Calculated properties

DFT (LDA) gives a 2D form of InGe<sub>6</sub>Te<sub>8</sub> (R-3, #148) (1-layer) (remark: doubtful) a work function of 5.25 eV. r²SCAN+rVV10+SOC predicts that a (110)-oriented Hf<sub>2</sub>RhZn surface (P4/mmm, #123) (11.6 Å thick film) has a work function of 4.30 eV. HSE03 predicts that a (10-10)-oriented HfCu<sub>2</sub>Al surface (P6<sub>3</sub>/mmc, #194) (3.6 Å thick film) has a work function of 3.60 eV. HSEsol predicts that a (100)-oriented Ba<sub>2</sub>As surface (I4/mmm, #139) (4.9 Å thick film) has a work function of 2.19 eV. DFT-PBEsol gives a (110)-oriented Zr<sub>2</sub>CoGa surface (P2<sub>1</sub>/m, #11) (9.1 Å thick film) a work function of 4.56 eV. DFT (r2SCAN) gives a (110) slab of NbPt<sub>2</sub> (~10 Å thick) a work function of 4.85 eV. Experimentally, Fe (phase not stated) has a work function of 4.5 eV (value at 0 K). PBEsol+SOC gives a (11-20)-oriented iron surface (P6/mmm, #191) (3.8 Å thick film) a work function of 4.73 eV. DFT (r2SCAN) predicts that a (10-10)-oriented AuCu<sub>5</sub> surface (P-62m, #189) (11.7 Å thick film) has a work function of 4.38 eV.